amorphous aluminum silicon magnesium oxide (Si/(Al+Si+Mg) = 0.39, Mg/(Al+Si+Mg) = 0.11) by r²SCAN+rVV10 (remark: a learned potential made the glass; this method failed its lab check; its conductivities tend to be low) -> Allen-Feldman thermal conductivity (100 K) 0.502 W/(m K), Allen-Feldman thermal conductivity (150 K) 0.749 W/(m K), Allen-Feldman thermal conductivity (200 K) 0.929 W/(m K), Allen-Feldman thermal conductivity (250 K) 1.06 W/(m K), Allen-Feldman thermal conductivity (400 K) 1.28 W/(m K), Allen-Feldman thermal conductivity (500 K) 1.36 W/(m K)
amorphous aluminum tantalum hafnium oxide (Ta/(Al+Ta+Hf) = 0.39, Hf/(Al+Ta+Hf) = 0.17) by r²SCAN+rVV10 (remark: a learned potential made the glass; this method failed its lab check; its conductivities tend to be low) -> Allen-Feldman thermal conductivity (600 K) 0.954 W/(m K)